Compound, Case, Theory, Remark, Result
clean Cu(100), "surface Cu atom (bonded to 8 Cu, and to As of the adsorbate; 0.1 Å above the adsorbate-free surface's top heavy atom) beside intact adsorbed AsH3, coverage 0.99 per nm²", RPBE ΔSCF on r2SCAN+rVV10 geometries, "its lab check passed, but had no case like this", "core-level Cu 2p3/2 binding energy (from the Fermi level, calibrated to one measured line) 932.86 eV; core-level Cu 2p3/2 binding-energy shift (relative to the substrate's own line) 0.05 eV"
clean Cu₂O(111), "surface Cu atom (bonded to O, and to N of the adsorbate; 0.3 Å below the adsorbate-free surface's top heavy atom) beside intact adsorbed SiMe3(NMe2), coverage 0.81 per nm²", r2SCAN ΔSCF on r2SCAN+rVV10 geometries, "its lab check passed, but had no case like this; another termination may be more stable; the surface is metastable, as it has a lower form; its calibration, in a metal, may not carry over; less sure for a transition metal in a compound", "core-level Cu 2p3/2 binding energy (from the vacuum level of the adsorbate-free surface, calibrated to one measured line) 937.74 eV"